Simulation summary

amorphous InGaZnO4 of low density (5.24 g/cm³), O atom (bonded to 2 In and 1 Zn at 1.90 to 2.07 Å), defect-free, quenched sample 7 / LAK on r2SCAN geometries (remark: such values missed their lab check; a learned potential made the glass) / oxygen-17 quadrupolar coupling C_Q 3.63 MHz
anatase TiO2, (100) film at +0.5% biaxial strain, space group Imma, the ideal anatase cell's axes / PBEsol on r2SCAN+rVV10 geometries (remark: this method missed its lab check) / electronic contribution to the permittivity along a 6.93 / high-frequency dielectric constant along b 6.82 / high-frequency dielectric constant along c 6.29
amorphous In-Ga-Zn-O (In:Ga:Zn = 1:3:6), O atom (neighbours Ga at 1.80 Å (which has 4 O), Zn at 1.91 Å (4 O), Zn at 2.00 Å (4 O); 2.57 Å from the defect) at interstitial H (charge 0; as H on metal; nearest metals Zn at 1.7 Å, Zn at 1.7 Å, Ga at 2.5 Å, Zn at 2.9 Å and In at 3.4 Å) / r2SCAN (remark: a learned potential made the glass; the structure isn't a minimum in HSE06; this form is never the stable one in HSE06) / Fermi contact coupling A_iso of ¹⁷O -11.7 MHz / principal value of A(¹⁷O) with the smallest magnitude 3.3 MHz / principal ¹⁷O hyperfine coupling constant of intermediate magnitude 3.4 MHz / principal value of A(¹⁷O) with the largest magnitude -41.9 MHz
a free-standing (010) film of 6 cation layers cut from polar orthorhombic (Pca21) Hf0.5Zr0.5O2, polar axis c, Hf and Zr in alternate planes, at +3% biaxial strain, bare / r2SCAN+rVV10 (remark: not checked against measurements) / average bond distance in metal layer 1 counting inward from the surface (mean of top and bottom) 2.079 Å / average bond distance in metal layer 2 counting inward from the surface (mean of top and bottom) 2.159 Å / average bond distance in metal layer 3 counting inward from the surface (mean of top and bottom) 2.162 Å
Al7InN8 (Cm, no. 8), substitutional Cd impurity at the In site (Cd(In)), ordered compound, μi set to the pure elements / HSE06 (remark: a lower state may be missing; not checked against measurements) / formation energy with the Fermi level at midgap 1.69 eV / favored charge state for the Fermi level at the gap center -1 e / formation energy at the VBM for charge state +1 2.50 eV / formation energy at the VBM for charge state 0 2.98 eV / formation energy at the VBM for charge state -1 3.97 eV
amorphous Al2O3 with 7.2 OH per nm², reaction Mo(CO)6 → Mo(CO)5* + CO at a full inhibitor layer of benzotriazole (bound by benzotriazole + OH* → C6H4N3* + H2O; 3.6 per nm²), 1.11 nm² cell / ωB97M-V//r2SCAN+rVV10 (remark: not checked against measurements; from a constrained structure, not a true saddle; one patch of a glass that a learned potential made; the slab has a lower form) / transition-state energy relative to the separated reactants 5.03 eV / activation barrier from the adsorbed state 5.70 eV
Hf_Al at the 180° (10-10) domain wall in wurtzite AlN, zigzag inversion domain boundary (IDB*), charge state q = +1, one defect per 185 Å² of wall / PBEsol on r2SCAN+rVV10 geometries (remark: not checked against measurements; uncorrected for its images' field, which can attract the wall) / defect binding energy at the domain wall, where positive values favour binding 0.031 eV / defect energy offset between the two domains, magnitude 0.000 eV
the reaction Al(CH3CH(CH2)CH3)* + H* → Al* + CH3CH(CH3)CH3* on Al/Ni-terminated NiAl(110) / r2SCAN+rVV10//rev-vdW-DF2 (remark: the same calculation in rev-vdW-DF2 missed its lab check) / activation energy Ea (reference: reactants adsorbed separately) 1.91 eV